Computed values

monoclinic ZrO₂, Hf substitutional on Zr by DD-RSH-CAM (remark: a further charge may be stable) => only stable charge 0.00 e
normal spinel MgAl₂O₄, Zn substitutional on Mg by r²SCAN with HSE06 band edges => only stable charge 0.00 e
Co atom at an interstitial site inside a suspended 1T-HfS₂ monolayer by dielectric-dependent range-separated hybrid r²SCAN (remark: a further charge may be stable) => only stable charge 0.00 e
ordered Ga₀.₅Al₀.₅Sb [P4̄m2], interstitial Pt atom, an ordered alloy by r²SCAN+rVV10 with HSE06 band edges (remark: a lower state may be missing; a further charge may be stable) => only stable charge 0.00 e
orthorhombic Sb₂Se₃ [Pnma], O substitutional on Se, on the 4c site with 3 Sb neighbours at a mean 2.76 Å by DD-RSH-CAM (remark: a lower state may be missing) => only stable charge 0.00 e
orthorhombic SrBi₂Ta₂O₉ [Cmc2₁], Ca substitutional on Sr by HSE06 (remark: a further charge may be stable) => only stable charge 0.00 e
ordered GeSe₀.₂₅S₀.₇₅ [P1̄], Sn substitutional on Ge, an ordered alloy, on the 2i site with 3 S neighbours at a mean 2.44 Å by DD-RSH-CAM => only stable charge 0.00 e
tetragonal PbTiO₃ [P4mm], Be substitutional on Pb by r²SCAN with HSE06 band edges => only stable charge 0.00 e
rhombohedral Bi₂Se₃, Y substitutional on Bi by HSE06 (remark: this method missed its lab check) => only stable charge 0.00 e
ordered Mg₀.₇₅Cd₀.₂₅Te [P4̄3m], interstitial Na atom, an ordered alloy by HSE06 (remark: the carriers may be the host's own; a lower state may be missing; a further charge may be stable; this method missed its lab check) => only stable charge 1 e
ordered In₀.₇₅Al₀.₂₅As [P4̄3m], Gd substitutional on In, an ordered alloy by HSE06 => only stable charge 0.00 e
rock-salt PbSe [Fm3̄m], interstitial Pt atom by DD-RSH-CAM (remark: a lower state may be missing; this method missed its lab check) => only stable charge 0.00 e
ordered AlSb₀.₇₅As₀.₂₅ [P4̄3m], P substitutional on As, an ordered alloy by r²SCAN+rVV10 with HSE06 band edges => only stable charge 0.00 e
BiSbTe3 [P2/m], S on Te's site, an ordered alloy, on the 2n site with 1 Sb + 2 Bi neighbours at a mean 3.04 Å by DD-RSH-CAM (remark: this method missed its lab check) => only stable charge 0.00 e
Ga7AlAs8 [F-43m], Sb on As's site, an ordered alloy, on the 16e site with 4 Ga neighbours at a mean 2.46 Å by r²SCAN with HSE06 band edges => only stable charge 0.00 e